Compound	System	Functional	Remark	Result
ZrCl₄ on hydroxyl-covered rutile SnO₂ (110) with μ1-OH and bridging OH densities of 4.7 and 4.7 nm⁻², respectively	non-dissociative adsorption, θ = 0.78 nm⁻²	HSE06-D3//r2SCAN+rVV10	not checked against measurements; depends on the slab's thickness	E_ad (negative values indicate attraction to the surface) -2.08 eV
(2,4-dimethylpentadienyl)(ethylcyclopentadienyl)ruthenium adsorbed on bare θ-TaN(0001), ending in Ta	coverage 1.12 per nm², intact	vdW-DF2	the same calculation in r2SCAN+rVV10 missed its lab check; partly dissociated, with a bond stretched by over 18%; the surface is metastable, as it has a lower form; at best metastable, as a reacted form is lower in r2SCAN+rVV10	E_ad (negative values indicate attraction to the surface) -2.29 eV
octafluorocyclobutane adsorbed on amorphous HfO2 with 6.7 OH per nm²	non-dissociative adsorption, θ = 0.84 nm⁻²	r2SCAN+rVV10	not checked against measurements; one small patch, and a learned potential made the glass	E_ad (negative values indicate attraction to the surface) -0.67 eV
CH₃CH₂CH₃/IrSi(011), Si-terminated, axes b < a < c	-	optB88-vdW//rev-vdW-DF2	the same calculation in rev-vdW-DF2 missed its lab check	adsorption energy, with more negative values meaning stronger binding -0.42 eV; formation energy w.r.t. CH₄(g) + H₂(g) 0.92 eV
PCl₃ adsorbed on the α-quartz SiO₂ (0001) surface (9.7 geminal silanols nm⁻²)	non-dissociative adsorption, θ = 0.70 nm⁻²	HSE06-D3//r2SCAN+rVV10	the same calculation in r2SCAN+rVV10 missed its lab check	E_ad (negative values indicate attraction to the surface) -0.37 eV
EtOH adsorbed on bare α-MoO3(010)	non-dissociative adsorption, θ = 0.77 nm⁻²	rev-vdW-DF2//r2SCAN+rVV10	-	E_ad (negative values indicate attraction to the surface) -0.30 eV
PEt3 adsorbed on bare Cu(111)	non-dissociative adsorption, θ = 0.67 nm⁻²	r2SCAN+rVV10	this method missed its lab check	E_ad (negative values indicate attraction to the surface) -1.99 eV
MgCp2 adsorbed on bare rutile TiO2(110)	non-dissociative adsorption, θ = 0.87 nm⁻²	r2SCAN+rVV10	not checked against measurements; partly dissociated, with a bond stretched by over 18%; depends on the slab's thickness	E_ad (negative values indicate attraction to the surface) -1.78 eV
HCl on an otherwise clean Ta(110) surface	non-dissociative adsorption, θ = 0.81 nm⁻²	RPA@PBEsol//r2SCAN+rVV10	not checked against measurements; at best metastable, as a reacted form is lower in r2SCAN+rVV10	E_ad (negative values indicate attraction to the surface) -0.14 eV
AlHMe2 adsorbed on a free monolayer of MoS2	non-dissociative adsorption, θ = 0.72 nm⁻²	r2SCAN+rVV10 in VASP	not checked against measurements; counts from the monomer, though the vapour can be largely dimers	E_ad (negative values indicate attraction to the surface) -0.59 eV
Mo(CO)6 adsorbed on 4H-SiC(0001), with one OH on each top Si atom	coverage 1.02 per nm², intact	rev-vdW-DF2//r2SCAN+rVV10	not checked against measurements; an idealized termination	E_ad (negative values indicate attraction to the surface) -0.32 eV
HCl on the bare GaP(110) surface	non-dissociative adsorption, θ = 0.80 nm⁻²	rev-vdW-DF2//r2SCAN+rVV10	the same calculation in r2SCAN+rVV10 missed its lab check; at best metastable, as a reacted form is lower in r2SCAN+rVV10	E_ad (negative values indicate attraction to the surface) -0.29 eV
SiH₄ adsorbed on Si-terminated MnP-type RhSi(011) (axes b < a < c)	-	optB88-vdW//rev-vdW-DF2	the same calculation in rev-vdW-DF2 missed its lab check	adsorption energy, with more negative values meaning stronger binding -0.37 eV
HfCp(NMe2)3 adsorbed on β-Si3N4(0001) with 6.0 OH and 6.0 NH per nm²	coverage 0.67 per nm², intact	r2SCAN+rVV10	not checked against measurements; the surface is metastable, as it has a lower form; at best metastable, as a reacted form is lower in r2SCAN+rVV10	E_ad (negative values indicate attraction to the surface) -1.01 eV
C2H2 adsorbed on Ir(111) precovered with 3.9 C per nm²	1.03 nm² cell	rev-vdW-DF2	this method missed its lab check on clean surfaces; the search may have missed a lower arrangement of the layer	adsorption energy, with more negative values meaning stronger binding -2.54 eV; shift in adsorption energy vs. the clean surface (positive if weaker) 0.52 eV
Ta(NMe2)5 adsorbed on a free monolayer of WSe2	coverage 0.66 per nm², intact	r2SCAN+rVV10	not checked against measurements	E_ad (negative values indicate attraction to the surface) -0.79 eV